Calculated properties

[DFT-r2SCAN] cesium cobalt trichloride (CsCoCl3) in P63/mmc: lattice parameter a = 7.249 Å, lattice parameter c = 5.978 Å, density = 3.640 g cm⁻³, mean NN distance = 2.683 Å; vs lab value: a = 7.19, c = 6.03 Å (hexagonal, CsNiCl3 type)
[DFT-PBEsol] WFeNi6 in P4/mmm, at 2.5 GPa: lattice parameter a = 3.538 Å, lattice parameter c = 7.029 Å, density = 11.17 g cm⁻³, mean NN distance = 2.483 Å, shortest Ni–neighbor distance in the first coordination shell = 2.477 Å, d_max from Ni to its first coordination shell = 2.510 Å
[DFT-r2SCAN] Pd2CuSn in Pmmn: lattice parameter a = 4.577 Å, lattice parameter b = 5.749 Å, lattice parameter c = 4.681 Å, density = 10.65 g cm⁻³, mean NN distance = 2.731 Å; vs lab value: Pd2CuSn (cabriite): density = 10.7 g/cm³
[DFT-r2SCAN] Zr3Ir2Cu in Cmmm, uniaxially strained by -3% along [001]: lattice parameter a = 4.642 Å, lattice parameter b = 13.97 Å, lattice parameter c = 3.250 Å, density = 11.37 g cm⁻³, mean NN distance = 2.825 Å, shortest Cu–neighbor distance in the first coordination shell = 2.816 Å